Simulation summary

formula, symmetry, system, theory, remark, result
tetragonal Sc₄SiTe₃ (100) surface, I4/mmm, 11.4 Å slab, r²SCAN, -, density of electronic states g(E) within roughly 0.2 eV on either side of the Fermi level 0.490 states/eV per atom
orthorhombic LaAuOS, Cmme, "neutral gold vacancy defect (VAu), 32-atom host supercell, chemical potentials taken from the elemental phases", DFT-LDA, doubtful: it includes the strain energy of another functional's geometry, defect formation enthalpy ΔHf 0.98 eV